DFT results

Formula; Space group; Functional; Result
BaAt2O7H2; C2/c; r²SCAN; "field gradient Vzz (Ba) 12.3 ×10²¹ V/m²; field gradient's asymmetry (Ba) 0.06; quadrupole coupling size (Ba) 70.3 MHz; highest NQR line (Ba) 35.2 MHz; field gradient Vzz (At) -85.5 ×10²¹ V/m²; field gradient's asymmetry (At) 0.14"
NpB2C; R-3m; r²SCAN; states at the Fermi level 0.33 per eV per atom
Mg17InAl11; Cm; r²SCAN; "mean Bader basin volume (Mg) 8.5 Å³; mean Bader basin volume (In) 41.7 Å³; mean Bader basin volume (Al) 35.8 Å³"
Ga2TeSe2; Cc; r2SCAN+rVV10; "field gradient Vzz (Te) -23.7 ×10²¹ V/m²; field gradient's asymmetry (Te) 0.41"